## TaSiC2 in Pm, no. 6, uniaxial strain ε = -1.5% along [001]
r²SCAN results
density of states within about 0.4 eV of the Fermi level: 0.313 states/eV per atom
energy relative to the unstrained cell: 1.990 meV/atom
uniaxial stress, positive in tension: -3.502 GPa

## PtNi3Si4 in Pmc2_1, no. 26, (001) in-plane biaxial strain of +3%
PBEsol results
density of states within about 0.4 eV of the Fermi level: 0.347 states/eV per atom

## Ba2AuGaCl8 in P4mm, no. 99
rev-vdW-DF2 results
remark: doubtful
density of states within about 0.4 eV of the Fermi level: 0.134 states/eV per atom

## Mg3FeB8 in Cmmm, no. 65, (001) in-plane biaxial strain of +1.5%
PBE results
density of states within about 0.4 eV of the Fermi level: 0.322 states/eV per atom
spin polarisation near the Fermi level: -6.26 %
largest spin moment on one atom: 1.866 μB
energy relative to the unstrained cell: 4.310 meV/atom
mean in-plane stress, positive in tension: 4.944 GPa

## NbTaN2 in P-6m2, no. 187, (0001) in-plane biaxial strain of -1.5%
PBE results
remark: doubtful
density of states within about 0.4 eV of the Fermi level: 0.174 states/eV per atom

## PdCu7In4 in P-3m1, no. 164, +1% uniaxial deformation along [11-20], cell otherwise fixed
r²SCAN results
density of states within about 0.4 eV of the Fermi level: 0.220 states/eV per atom

## Hf2Zr3MoN6 in Cm, no. 8, biaxially strained by -2.25% in the (100) plane, cell otherwise fixed
PBEsol results
density of states within about 0.4 eV of the Fermi level: 0.344 states/eV per atom

## TaTi2VO8 in Pmmm, no. 47
BLYP results
density of states within about 0.4 eV of the Fermi level: 0.397 states/eV per atom
spin polarisation near the Fermi level: 66.10 %
largest spin moment on one atom: 1.473 μB